DFT results

Formula, Symmetry, Theory, Result
Ir2LiSn2, "Pmmn, No. 59", optB88-vdW, density of states within about 0.4 eV of the Fermi level 0.415 states/eV per atom
Mo4Nb, "I4/m, No. 87", r²SCAN, formation energy -0.1 eV/atom